WMoRu4Rh2 (Amm2); r2SCAN; density 13.21 g/cm³; mean distance to the nearest neighbour 2.669 Å; lattice constant a 4.342 Å; lattice constant b 5.474 Å; lattice constant c 9.414 Å; mean distance from the Rh site to its 12 nearest neighbours 2.711 Å
LaFe2Ge2 (I4/mmm), +1.6% uniaxial strain along [100], other dimensions held; r2SCAN (remark: without LO-TO splitting); highest zone-center phonon 312 cm-1
TaAuZn2 (Fm-3m); HSE06; calculated band gap 0.00 eV
VRhPtZn (I-4m2); PBEsol+SOC; density of states within about 0.4 eV of the Fermi level 0.889 states/eV per atom; largest spin moment on one atom 0.292 μB; largest orbital moment on one atom, in size 0.031 μB